DFT-HSE06 gives tetragonal Ca2Zn7Al (space group P-4m2, No. 115) a DOS near EF (about ±0.4 eV) of 0.378 states/eV per atom.
DFT-HSE06 predicts that the cubic AcOH(110) surface (space group F-43m, No. 216) (6.2 Å film) has a slab thickness between the outermost nuclei of 4.698 Å and a minimum interatomic distance of 2.398 Å.
HSE06+D3(BJ) gives a neutral As vacancy (next to 3 Mo) in WMoAs2Br2 (space group P3m1) (24-atom cell, from the pure elements) (remark: doubtful: it includes the strain energy of another functional's geometry) a formation enthalpy of 3.22 eV.
DFT-PBEsol predicts that W2Mo4C5Si (space group P3m1) has a compression modulus of 343 GPa.
DFT-HSE06 gives the (100) surface plane of dreyerite (BiVO4) (7.3 Å film) a theoretical band gap of 4.46 eV.
DFT (LDA) gives tetragonal Y2Pt2Pd4B (space group I4/mmm, No. 139) (remark: doubtful: it includes the strain energy of another functional's geometry) a heat of formation of -0.92 eV per atom.
DFT-HSE06 predicts that TlAt (space group Fm-3m) has a mean atomic volume of 46.8 Å³/atom.
r2SCAN+SOC predicts that the (001) surface of TaCuGe (space group Pnma) (14.7 Å film) has a surface energy per unit area of 2.07 J/m^2.
DFT-PBEsol predicts that the (010) surface of Mg5La6Ag (space group Cmmm) (16.5 Å film) has a surface energy per unit area of 0.92 J/m^2.
DFT-HSE06 predicts that the rhombohedral BaNiGe2(10-10) surface (space group R-3m, No. 166) (11.7 Å film) has a theoretical band gap of 0.00 eV.
DFT-r2SCAN gives a neutral Fe-on-Li antisite in LiLa2FeO6 (space group R-3) (40-atom cell, from the pure elements) (remark: not the ground state; doubtful: the run may have ended in a false, metastable or unconverged electronic or spin state) a formation enthalpy of 0.18 eV.
DFT-PBEsol gives rhombohedral Ni2CuAl5 (space group R3m, No. 160) (remark: without LO-TO splitting) an ω_max(Γ) of 366 cm^-1.